First-principles data

r²SCAN+D3(BJ)-ATM run on ordered Mg0.2Zn0.8Se0.8Te0.2 (Imm2), (010) surface plane, film thickness 4.1 Å (remark: doubtful: it includes the strain energy of another functional's geometry) finished: surface energy = 0.4 J/m²
HSE06 run on Sc4Co2Au (R-3m), (0001) surface plane, film thickness 14.2 Å finished: density of states within about 0.2 eV of the Fermi level = 0.463 states/eV per atom
RS-DDH run on Sr2SbBr (R-3m), neutral missing Br atom, 28-site supercell (remark: doubtful) finished: computed widest gap near the Fermi level = 0.832 eV, net spin moment of the cell = 1 μB
PBEsol run on MnAu4Ag (P4/mmm), (101) surface, 6.3 Å film (remark: not the ground state) finished: density of states within about 0.2 eV of the Fermi level = 0.365 states/eV per atom, spin polarisation near the Fermi level = -20.80 %, largest spin moment on one atom = 4.105 μB
r²SCAN+D4 run on Sr5N2Se2 (C2/m), (100) surface plane, film thickness 11.5 Å finished: electron affinity = 2.1 eV
PBEsol run on ordered LuAl0.5Ga0.5C (Pm) finished: computed band gap = 0.0 eV
HSE06 run on Y4Ru6SiGe9 (P1), middle pair (remark: doubtful: it includes the strain energy of another functional's geometry) finished: interaction energy of the pair (negative for attraction) = -0.057 eV
r2SCAN run on ordered Ga0.5Al1.5BP3 (C2), Si substituting for P (next to 2 Al and 2 B), 1 of 18 replaced finished: lattice constant a = 5.092 Å, lattice constant b = 16.12 Å, lattice constant c = 5.094 Å, mean distance from the doped site to its 4 nearest neighbours = 2.269 Å, change in volume per atom = 0.285 %
PBEsol run on Ti4SiC2Sb (P-6m2), neutral Si on the C site, 32-atom supercell, elemental reference states finished: defect formation energy = 3.1 eV
LDA run on CaHgAs (C2/m) (remark: doubtful: the gap is so narrow that the bands may be crossed or inverted) finished: computed band gap = 0.1 eV
optB86b-vdW run on TaW2Mo (Imm2) (remark: doubtful: it includes the strain energy of another functional's geometry) finished: energy of formation = -0.1 eV per atom
r²SCAN+rVV10 run on MgPb4S2Se3 (R3m), (11-20) surface plane, film thickness 6.2 Å (remark: doubtful: the cells may differ in a second way, such as a distortion that only some of them made, so their differences needn't come from the stated change) finished: surface energy = 0.7 J/m²
HSE06 run on ordered Sn0.5Ge0.5O2 (Cmmm), Ga substituting for Ge, 1 of 8 replaced finished: computed widest gap near the Fermi level = 2.925 eV, computed gap between filled and empty levels = 0.000 eV
vdW-DF-cx run on ordered Mg0.125Zn0.875S0.625Se0.375 (Cm), Te substituting for S (site 3 of 5), 1 of 10 replaced (remark: doubtful: it includes the strain energy of another functional's geometry) finished: substitution energy = 1.3 eV
PET-MAD-S 1.6 (machine-learned potential) run on LaAuGe (P-6m2), (11-20) surface plane, film thickness 8.8 Å finished: surface energy = 1.2 J/m²
PET-MAD-S 1.6 (machine-learned potential) run on Sc6Cu5Zn (Cmmm) finished: energy of formation = -0.3 eV per atom